DFT results

## (1 2 3)-oriented Al<sub>5</sub>V<sub>6</sub>Zn surface in Immm, Al5V6Zn-terminated, with Al5V6Zn beneath
DFT (r2SCAN) results
perpendicular relaxation of the outermost aluminum atoms away from the slab's central plane: 0.15 Å
perpendicular relaxation of the outermost vanadium atoms away from the slab's central plane: -0.13 Å
perpendicular relaxation of the outermost zinc atoms away from the slab's central plane: 0.05 Å

## α-quartz O<sub>2</sub>Si in P3<sub>2</sub>21, Zr<sub>Si</sub>-Ga<sub>Si</sub> associate
PBE0 results
pair binding energy for Ga<sub>Si</sub><sup>0</sup> + Zr<sub>Si</sub><sup>0</sup> -> (Ga<sub>Si</sub>–Zr<sub>Si</sub>)<sup>0</sup> (positive = bound): 0.14 eV
pair binding energy for Ga<sub>Si</sub><sup>-1</sup> + Zr<sub>Si</sub><sup>0</sup> -> (Ga<sub>Si</sub>–Zr<sub>Si</sub>)<sup>-1</sup> (positive = bound): -0.13 eV

## Bi<sub>0.429</sub>Sb<sub>3.571</sub>GeTe<sub>7</sub> in P-3m1, random-alloy phase
hybrid DFT (HSE06) results
L-valley energy gap measured from the VBM: 0.74 eV
band gap from the valence band maximum to the conduction band edge near k = (0.34, 0, 0.32): 0.81 eV
band gap from the valence band maximum to the conduction band edge near k = (0, 0.15, 0.13): 0.95 eV

## NaCa2IO6 in P21/c, Ca vacancy
r2SCAN with HSE06 band edges results
N<sub>unpaired</sub> (q = +3): 1
N<sub>unpaired</sub> (q = +2): 0.00
N<sub>unpaired</sub> (q = +1): 1
N<sub>unpaired</sub> (q = 0): 0.00
N<sub>unpaired</sub> (q = -1): 1
N<sub>unpaired</sub> (q = -2): 0.00

## (1 1 1)-oriented B2 AgY surface, terminated by a half-occupied layer of Ag, with Y beneath
DFT (r2SCAN) results
workfunction: 3.00 eV

## Zr0.75Hf0.25Ge2 in Cmcm, random alloy
DFT (r2SCAN) results
volume: 18.1 Å³/atom

## monoclinic HfO<sub>2</sub> in P2<sub>1</sub>/c, Li<sub>i</sub>-S<sub>O</sub> associate
hybrid DFT (HSE06) results
remark: S_O–Li_i(+5) may not be converged; a level of S_O–Li_i may be missing
M<sub>tot</sub> (q = +5): 0 μB

## hexagonal Ga<sub>2</sub>S<sub>3</sub>, Ni<sub>Ga</sub>, 6a (0.02, 0.36, 0.66)
r2SCAN with HSE06 band edges results
N<sub>unpaired</sub> (q = +1): 2
N<sub>unpaired</sub> (q = 0): 3
N<sub>unpaired</sub> (q = -1): 2
N<sub>unpaired</sub> (q = -2): 1

## (1 0 1)-oriented O<sub>3</sub>SrTi surface in Imma, Sr<sub>2</sub>O<sub>2</sub>-terminated, with O beneath, from the bulk band edges
hybrid DFT (HSE06) results
electron affinity χ: 1.06 eV
observed: O3SrTi (perovskite, Pm-3m): electron affinity 4.1 eV

## wurtzite-stannite CdCu<sub>2</sub>GeS<sub>4</sub> in Pmn2<sub>1</sub>, In<sub>Cd</sub>, defect formation energy minimized over growth conditions
r2SCAN with HSE06 band edges results
energy of formation for net charge +1 with the electron chemical potential at the VBM: -0.36 eV
energy of formation for net charge 0 with the electron chemical potential at the VBM: 1.21 eV
energy of formation for net charge -1 with the electron chemical potential at the VBM: 2.89 eV

## O<sub>4</sub>SiZn<sub>2</sub>-III
DFT (r2SCAN) results
d<sub>NN</sub>(Si–O): 1.63 Å
d<sub>NN</sub>(Zn–O): 1.96 Å

## O<sub>5</sub>Se<sub>2</sub> in P2<sub>1</sub>/c, small hole polaron
r2SCAN+rVV10 results
self-trapping energy: 0.74 eV
height of the level above the top of the valence band: 2.14 eV
strain energy of the distorted lattice: 1.40 eV